With HSE06, we obtain for TaV2C2 (space group R-3m) (on the lattice of HfV2C2) a density of states within about 0.2 eV of the Fermi energy of 0.401 states/eV per atom.
With DSH, we obtain for Cs₂LiAlF₆ (space group #164) (at the lattice parameters of Cs₂LiRhF₆) a calculated E_gap of 13.16 eV.
With GGA-PBEsol, we obtain for CsKScBiTe₄ (space group #10) a calculated minimum direct band gap of 1.454 eV.
With sX-LDA, we obtain for Nb₂Se₅ (space group #43) a calculated E_gap of 0.00 eV.
With LDA, we obtain for Na3Sr3AsSb2 (space group P-62m) a volume per atom of 28.5 Å3/atom.
Calculations on La₂Co₂I (space group #187) with GGA-PBEsol yield a (ρλ)_ab of 16.57 10⁻¹⁶ Ω m², a ρλ along the c-axis of 728.9 10⁻¹⁶ Ω m², a Poisson's ratio (Voigt–Reuss–Hill average) of 0.314, a speed of sound (longitudinal, polycrystalline) of 3.777 km s⁻¹, a polycrystalline transverse sound velocity of 1.967 km s⁻¹ and a Debye temperature from elastic constants of 226.5 K.
Calculations on BaAlGaSn₂ (space group #119) with r²SCAN yield a ΔHf of -0.35 eV per atom.
Calculations on TiRuCu (space group #107) with r²SCAN+SOC yield a density of states within about 0.2 eV of the Fermi energy of 0.840 states/eV per atom and an avg. Fermi velocity vF of 2.547 10⁵ m/s.